Computed values

According to DD-PBE0 on HSE06 geometries, the point defect Ir_{Sn} in rutile SnO2 (charge +1, spin 1, about D2h symmetry, nucleus: Ir with 6 O at 1.94 to 1.97 Å, part of the defect and with the most spin) (remark: transition-metal guests' couplings missed their lab check; much of the isotropic part may be the PAW potential's error; the PAW potential made test molecules' isotropic parts too large; the orbital term is left out, and may be large; the isotropic part lacks core polarization) has an A_iso(¹⁹³Ir) of -86.4 MHz.